Simulation summary

Calculations on RbBiGeS4 (space group P21/c) with vdW-DF3-opt2 yield a calculated minimum direct band gap of 1.77 eV.